Calculated properties

Crystal, Symmetry, Case, Functional, Remark, Result
CdMnSe2, "Pm, no. 6", +3% biaxial strain in the (100) plane, DFT (PBEsol), -, atomic volume 26 A^3/atom
Pb6S5Se, "C2/m, no. 12", -, revTPSS, doubtful: it includes the strain energy of another functional's geometry, ΔE_f -0.6 eV atom⁻¹